We ran r2SCAN on an O atom (bonded to 1 In, 1 Ga and 2 Zn; 3.05 Å from the defect) at an O vacancy (charge 0; the missing O was bonded to 1 In, 1 Ga and 1 Zn; nearest metals Ga at 1.7 Å, In at 1.8 Å, Zn at 2.5 Å, Zn at 3.3 Å and Zn at 3.5 Å) in amorphous multicomponent oxide with In, Ga and Zn cations in a mole ratio of 1:3:6 (remark: such values missed their lab check; a learned potential made the glass) and found that its ¹⁷O quadrupole coupling C_Q (eQV_zz/h) is 4.81 MHz and its asymmetry parameter η of the electric field gradient tensor is 0.71.